Computed values

Crystal	Symmetry	Functional	Remark	Result
double perovskite Ca₂CrWO₆	-	r2SCAN+U+rVV10	-	maximum atomic magnetic moment μ_max 2.35 μ_B; μ_0M_s 0.00 T; energy change from FM to the most stable non-FM ordering -34 meV per magnetic atom
Sr₂VWO₆	I4/m, tetragonal	r2SCAN+U	the magnetic order is undecided	maximum atomic magnetic moment μ_max 1.48 μ_B
KSr₂GdTe₄	I4/mmm, tetragonal	r2SCAN+rVV10	-	maximum atomic magnetic moment μ_max 7.03 μ_B; μ_0M_s 0.00 T; energy change from FM to the most stable non-FM ordering -5 meV per magnetic atom
BaFeGe2O6	C2/c	r2SCAN+U	-	maximum atomic magnetic moment μ_max 3.43 μ_B; μ_0M_s 0.00 T; energy change from FM to the most stable non-FM ordering -4 meV per magnetic atom
KMn5O10	P-1	r2SCAN+U	-	maximum atomic magnetic moment μ_max 3.35 μ_B; μ_0M_s 0.00 T; energy change from FM to the most stable non-FM ordering -4 meV per magnetic atom
CeTi₂Si₂C	P4/mmm, tetragonal	DFT-r2SCAN	-	maximum atomic magnetic moment μ_max 0.73 μ_B; μ_0M_s 0.00 T; abs(P(E_F)) 0.0 %
NpF₃	P6₃/mmc, hexagonal	r2SCAN+rVV10	-	maximum atomic magnetic moment μ_max 3.49 μ_B; μ_0M_s 0.88 T; energy change from FM to the most stable non-FM ordering 1 meV per magnetic atom
monoclinic perovskite PrNiO₃	-	DFT-HSE06	4f moments left out	maximum atomic magnetic moment μ_max 1.61 μ_B; μ_0M_s 0.00 T
U2V3P	P63/mmc	DFT-r2SCAN	-	maximum atomic magnetic moment μ_max 1.21 μ_B; μ_0M_s 0.00 T; abs(P(E_F)) 0.0 %; energy change from FM to the most stable non-FM ordering -14 meV per magnetic atom
norbergite-type Fe₃BO₆	-	r2SCAN+U	-	maximum atomic magnetic moment μ_max 3.89 μ_B; μ_0M_s 0.00 T; energy change from FM to the most stable non-FM ordering -199 meV per magnetic atom
MgFe2Cr3O8	R-3m	DFT-r2SCAN	-	maximum atomic magnetic moment μ_max 3.47 μ_B; energy change from FM to the most stable non-FM ordering -123 meV per magnetic atom
ScCoPb	P63/mmc	DFT-r2SCAN	-	maximum atomic magnetic moment μ_max 1.42 μ_B; μ_0M_s 0.00 T; abs(P(E_F)) 0.0 %; energy change from FM to the most stable non-FM ordering -57 meV per magnetic atom